When the (11-20) surface of TlMnAsI₆ in P312 (3.7-Å-thick slab) is calculated with GAM, the net magnetic moment μ is 0.56 μB per atom. When the (10-10) surface of HfZr2Co3 in P-3m1 (7.7 Å film) is calculated with HSE (remark: doubtful: it includes the strain energy of another functional's geometry), the surface energy γ is 2.50 J/m^2. We ran PBEsol+DMFT on Au replacing Nb in NbCo₂ in Fd-3m (on 1 of 8 sublattice sites) and found that its highest long-lived on-site d-electron moment in the paramagnetic (PM) phase is 0.290 Bohr magnetons and its instantaneous d-shell moment (maximum over sites) is 1.751 Bohr magnetons. We ran HSE on the (110) surface of Rh₂NiAl in Fm-3m (6.2-Å-thick slab) and found that its DOS near E_F (about ±0.2 eV) is 0.298 states/eV per atom, its spin polarization P close to the Fermi level is -19.87 % and its max. atomic spin moment m_s is 1.367 Bohr magnetons. We ran HSE on a neutral Sr-site vacancy (8-fold site) in Sr₃Cr₂O₈ in C2 (cell size N_atoms = 26) and found that its calculated E_gap (HOMO-LUMO) is 2.250 eV, its cell spin magnetic moment is 2 Bohr magnetons and its max. atomic spin moment m_s is 0.830 Bohr magnetons. We ran HSE12s on the (010) surface of ScTiIr in Pnma (8.6-Å-thick slab) (remark: doubtful: it includes the strain energy of another functional's geometry) and found that its surface energy γ is 1.95 J/m^2. We ran r²SCAN on AgIrAu₁₀ in P-1 and found that its B_0 is 158 GPa. We ran GGA-PBEsol on SrPbSn₂O₆ in I-42m and found that its average volume per atom is 13.4 Å3/atom.